DFT results

Calculations on BaSc$_{2}$Te$_{4}$ [Pnma, orthorhombic] with HSE06 with spin-orbit coupling where it matters, averaged at 300 K, over all directions yield an average effective mass of holes with the HSE06 hybrid functional of 0.38 m_e.

Calculations on InSiS$_{3}$ [P$\bar{3}$1m, trigonal] with HSE06 with spin-orbit coupling where it matters, averaged at 300 K, over all directions yield an average effective mass of holes with the HSE06 hybrid functional of 1.22 m_e.

Calculations on chalcopyrite CuBSe2 [I-42d] with HSE06 with spin-orbit coupling where it matters, averaged at 300 K, over all directions yield an average effective mass of holes with the HSE06 hybrid functional of 0.53 m_e.

Calculations on orthorhombic neodymium sesquisulfide with HSE06 with spin-orbit coupling where it matters, averaged at 300 K, over all directions (remark: without spin-orbit coupling) yield an average effective mass of holes with the HSE06 hybrid functional of 0.77 m_e.

With HSE06 with spin-orbit coupling where it matters, averaged at 300 K, over all directions, we obtain for Ag$_{2}$InBSe$_{4}$ [I$\bar{4}$, tetragonal] an average effective mass of holes with the HSE06 hybrid functional of 0.83 m_e.

Calculations on CuAu-ordered GaAlAs$_{2}$ [P$\bar{4}$m2, tetragonal] with HSE06 with spin-orbit coupling where it matters, averaged at 300 K, over all directions yield an average effective mass of holes with the HSE06 hybrid functional of 0.47 m_e.

Calculations on Ag$_{2}$Al$_{2}$Te$_{3}$Se [C2, monoclinic] with HSE06 with spin-orbit coupling where it matters, averaged at 300 K, over all directions yield an average effective mass of holes with the HSE06 hybrid functional of 0.52 m_e.

With HSE06 with spin-orbit coupling where it matters, averaged at 300 K, over all directions, we obtain for Ca$_{2}$CuZn$_{2}$P$_{3}$ [P6$_{3}$/mmc, hexagonal] an average effective mass of holes with the HSE06 hybrid functional of 0.34 m_e.

Calculations on Ag$_{2}$SiS$_{3}$ [P2$_{1}$/c, monoclinic] with HSE06 with spin-orbit coupling where it matters, averaged at 300 K, over all directions yield an average effective mass of holes with the HSE06 hybrid functional of 1.97 m_e.

Calculations on In$_{7}$AlSb$_{8}$ [F$\bar{4}$3m, cubic] with HSE06 with spin-orbit coupling where it matters, averaged at 300 K, over all directions yield an average effective mass of holes with the HSE06 hybrid functional of 0.36 m_e.

With HSE06 with spin-orbit coupling where it matters, averaged at 300 K, over all directions, we obtain for Ga$_{4}$SnSb$_{2}$Te [I$\bar{4}$2m, tetragonal] an average effective mass of holes with the HSE06 hybrid functional of 0.31 m_e.

Calculations on Cu$_{3}$AsSeS$_{3}$ [Cm, monoclinic] with HSE06 with spin-orbit coupling where it matters, averaged at 300 K, over all directions yield an average effective mass of holes with the HSE06 hybrid functional of 0.70 m_e.

With HSE06 with spin-orbit coupling where it matters, averaged at 300 K, over all directions, we obtain for Cu2GaBSe4 [I-4] an average effective mass of holes with the HSE06 hybrid functional of 0.67 m_e.

With HSE06 with spin-orbit coupling where it matters, averaged at 300 K, over all directions, we obtain for GaAl$_{3}$As$_{4}$ [P$\bar{4}$3m, cubic] an average effective mass of holes with the HSE06 hybrid functional of 0.52 m_e.

Calculations on CuAl$_{3}$P$_{2}$Se$_{2}$ [P$\bar{4}$m2, tetragonal] with HSE06 with spin-orbit coupling where it matters, averaged at 300 K, over all directions yield an average effective mass of holes with the HSE06 hybrid functional of 1.07 m_e.

Calculations on AgAsO$_{3}$ [R$\bar{3}$, rhombohedral] with HSE06 with spin-orbit coupling where it matters, averaged at 300 K, over all directions yield an average effective mass of holes with the HSE06 hybrid functional of 1.68 m_e.

With HSE06 with spin-orbit coupling where it matters, averaged at 300 K, over all directions, we obtain for cubic aluminum nitride [F$\bar{4}$3m, cubic] an average effective mass of holes with the HSE06 hybrid functional of 1.37 m_e.

Calculations on Cu$_{2}$Ga$_{2}$Te$_{3}$S [C2, monoclinic] with HSE06 with spin-orbit coupling where it matters, averaged at 300 K, over all directions yield an average effective mass of holes with the HSE06 hybrid functional of 0.53 m_e.

With HSE06 with spin-orbit coupling where it matters, averaged at 300 K, over all directions, we obtain for lead hexaselenohypodiphosphate [P2$_{1}$/c, monoclinic] an average effective mass of holes with the HSE06 hybrid functional of 1.85 m_e.

Calculations on tin selenohypodiphosphate [P2$_{1}$/c, monoclinic] with HSE06 with spin-orbit coupling where it matters, averaged at 300 K, over all directions yield an average effective mass of holes with the HSE06 hybrid functional of 0.74 m_e.

Calculations on CdInSbTe [Pmn2$_{1}$, orthorhombic] (carriers: holes) with HSE06 with spin-orbit coupling where it matters, averaged at 300 K, over all directions yield an average effective mass of holes with the HSE06 hybrid functional of 0.33 m_e.

With HSE06 with spin-orbit coupling where it matters, averaged at 300 K, over all directions, we obtain for BaCu2S2 [Pnma] an average effective mass of holes with the HSE06 hybrid functional of 0.70 m_e.

Calculations on BeGa$_{2}$S$_{4}$ [I$\bar{4}$2m, tetragonal] with HSE06 with spin-orbit coupling where it matters, averaged at 300 K, over all directions yield an average effective mass of holes with the HSE06 hybrid functional of 1.15 m_e.

Calculations on AgZnInSe$_{3}$ [C222$_{1}$, orthorhombic] (carriers: both) with HSE06 with spin-orbit coupling where it matters, averaged at 300 K, over all directions yield an average effective mass of holes with the HSE06 hybrid functional of 0.67 m_e.

With HSE06 with spin-orbit coupling where it matters, averaged at 300 K, over all directions, we obtain for orthorhombic magnesium germanium nitride [Pna2$_{1}$, orthorhombic] an average effective mass of holes with the HSE06 hybrid functional of 1.04 m_e.

With HSE06 with spin-orbit coupling where it matters, averaged at 300 K, over all directions, we obtain for TlCuHfSe$_{3}$ [Cmcm, orthorhombic] an average effective mass of holes with the HSE06 hybrid functional of 0.49 m_e.

With HSE06 with spin-orbit coupling where it matters, averaged at 300 K, over all directions, we obtain for PrCd$_{3}$P$_{3}$ [P6$_{3}$/mmc, hexagonal] (remark: without spin-orbit coupling) an average effective mass of holes with the HSE06 hybrid functional of 0.43 m_e.

Calculations on Zn2SnGeAs4 [I-4] with HSE06 with spin-orbit coupling where it matters, averaged at 300 K, over all directions yield an average effective mass of holes with the HSE06 hybrid functional of 0.38 m_e.

With HSE06 with spin-orbit coupling where it matters, averaged at 300 K, over all directions, we obtain for CdBeS$_{2}$ [Pna2$_{1}$, orthorhombic] (carriers: holes) an average effective mass of holes with the HSE06 hybrid functional of 1.02 m_e.

With HSE06 with spin-orbit coupling where it matters, averaged at 300 K, over all directions, we obtain for dithallium tritelluride [C2/c, monoclinic] (carriers: holes) an average effective mass of holes with the HSE06 hybrid functional of 0.46 m_e.

Calculations on CuSe$_{3}$Br [Pmna, orthorhombic] with HSE06 with spin-orbit coupling where it matters, averaged at 300 K, over all directions yield an average effective mass of holes with the HSE06 hybrid functional of 1.13 m_e.

With HSE06 with spin-orbit coupling where it matters, averaged at 300 K, over all directions, we obtain for TlBSe$_{3}$ [Cc, monoclinic] an average effective mass of holes with the HSE06 hybrid functional of 1.06 m_e.